First-principles data

Calculations on monoclinic Nb3 V2 W2 (space group C2/m) with r2SCAN (remark: metallic, and in good metals electrons carry most of the heat) yield a B/G ratio of 4.60, a P-wave velocity VP of 4.97 km s⁻¹, a transverse elastic wave velocity vt of 2.04 km s⁻¹, an average sound speed v_avg of 2.31 km s⁻¹, a characteristic Debye temperature Θ of 272 K and a κ_min of 0.79 W/(m·K). With r²SCAN+rVV10, we obtain for KCaBr3 (space group Pnma) a B/G ratio of 2.10, a P-wave velocity VP of 3.31 km s⁻¹, a transverse elastic wave velocity vt of 1.79 km s⁻¹, an average sound speed v_avg of 1.99 km s⁻¹, a characteristic Debye temperature Θ of 186 K and a κ_min of 0.38 W/(m·K).